When Na2Mg5InSn2 (P63/mmc, No. 194) is calculated with r2SCAN, the net spin moment is 0.00 μB/atom.